Cs3VO4 [Imm2, No. 44] was studied in HSE (remark: doubtful), where its directionally averaged hole effective mass (harmonic mean) equals 4.039 m0.
Within LDA, Sr2GeO4 [I4/mmm, No. 139] is found to have a calculated energy gap of 2.77 eV.